DFT results

Calculations on MgPt2Au (space group I4/mmm) with r2SCAN yield a minimum magnesium–gold bond distance d_min of 2.82 angstrom and a dNN(Pt–Pt) of 2.82 angstrom.
With r2SCAN, we obtain for SrAu5 (space group R32) an E_f of -0.31 eV atom⁻¹.
Calculations on HfV(PO4)3 (space group R3c) with r2SCAN yield an E_f of -2.65 eV atom⁻¹.
Calculations on ordered Hf0.5Ti0.5Pd2Zn (space group P4/mmm) with r2SCAN yield a calculated electronic band gap of 0.00 eV.